Computed values

hexagonal CsMo<sub>3</sub>S<sub>3</sub> [#176], (0001) face, slab thickness = 8.8 Å by PBEsol -> ionisation energy 4.2 eV
orthorhombic Ag<sub>2</sub>GeS<sub>2</sub>Te [#44], (010) face, slab thickness = 5.9 Å by PBEsol -> ionisation energy 5.0 eV
monoclinic KAuS<sub>3</sub> [#15], (001) face, slab thickness = 6.9 Å by r2SCAN -> ionisation energy 5.0 eV
orthorhombic Cd<sub>2</sub>OSe [#36], (110) face, slab thickness = 10.8 Å by HSE06 (remark: doubtful: the cells may differ in a second way, such as a distortion that only some of them made, so their differences needn't come from the stated change) -> ionisation energy 6.2 eV